Simulation summary

[r2SCAN] Pd3AgAu2 [Cmmm]: states at the Fermi level = 0.45 per eV per atom
[r²SCAN+rVV10] ordered Ca4Sb2.5As0.5 [I-4, #82]: states at the Fermi level = 0.67 per eV per atom
[r2SCAN] Th [Fm-3m]: states at the Fermi level = 1.16 per eV per atom
[r²SCAN+rVV10] BaSrIrGe [R3m]: states at the Fermi level = 0.91 per eV per atom